V_Si on the Pd/Si-terminated (11-21) surface of Fe2P-type Pd2Si, lowest-energy surface reconstruction found within the (1×1) cell | DFT (r2SCAN) (remark: not checked against measurements; a lower path may exist; may depend on the cell's size; the crystal distorts easily, so it may depend on the cell) | abs(ν‡), imaginary mode at the transition state, along [11-2] 2.1 THz
Ti vacancy on Si-terminated C49 TiSi2(021), unreconstructed surface | DFT (r2SCAN) (remark: not checked against measurements; its lowest form is Si vacancy plus Ti vacancy plus Si adatom; a lower path may exist; another, rearranged cut of this plane is lower; this ideal face wouldn't be stable in equilibrium) | abs(ν‡), imaginary mode at the transition state, along [100] 2.4 THz